DFT results

When plumboselite (Pb<sub>3</sub>SeO<sub>5</sub>) is calculated with r2SCAN+rVV10, the energy of formation is -1.2 eV/atom.